Computed values

## Gd<sub>2</sub>Sn (P6<sub>3</sub>/mmc, no. 194)
DFT-r2SCAN results
formation energy E<sub>f</sub> of the most favorable swap defect between two different elements: 3.43 eV

## Ag<sub>8</sub>FeSb<sub>7</sub>S<sub>8</sub> (Cm, no. 8)
r2SCAN+rVV10 results
V/N: 25.8 A^3/atom

## Ni2Te4I (R-3m)
r2SCAN+rVV10 results
interlayer sliding barrier: 6.94 meV/Å²

## Cs2CoSiO4 (Cmc21)
DFT-HSE06 results
net magnetization: 0.00 μB/atom

## Fe<sub>2</sub>Co<sub>3</sub>Si(1 3 1) (Cmmm, no. 65)
DFT-r2SCAN results
workfunction: 4.82 eV

## LiNbO3-type zinc metatitanate (R3c, no. 161)
a search for hops corrected in HSE06 (with a learned potential, which alone relaxed some or all structures) results
HSE06-calculated migration energy E<sub>m</sub> of Cu_i along the easiest route: 0.2 eV

## dolerophanite (copper(II) oxysulfate)
DFT-r2SCAN results
ΔH<sub>f</sub>: -1.09 eV atom⁻¹
measured: formation enthalpy = -223.8 kcal/mol (single crystal, 298 K)

## HfZr<sub>4</sub>N<sub>6</sub> (Cmcm, no. 63)
DFT-r2SCAN results
ΔH<sub>f</sub>: -1.84 eV atom⁻¹

## MnZr<sub>15</sub>O<sub>32</sub> (P1, no. 1)
DFT-r2SCAN results
remark: without LO-TO splitting
maximum zone-center phonon frequency (no LO-TO splitting): 780 cm^-1

## Lu<sub>2</sub>WO<sub>6</sub> (P2/c, no. 13)
r2SCAN+rVV10 results
ΔH<sub>f</sub>: -3.34 eV atom⁻¹

## Zn4Cr3P8O28Se (P1)
r2SCAN+U results
crystal density: 3.88 g/cm^3
signed distance to the hull of all other phases (positive above): 122 meV per atom

## ZnNiSi<sub>2</sub>O<sub>6</sub> (C2/c, no. 15), neutral O monovacancy (V<sub>O</sub>)
r2SCANh results
change in total cell magnetization due to one vacancy: 0.00 μ_B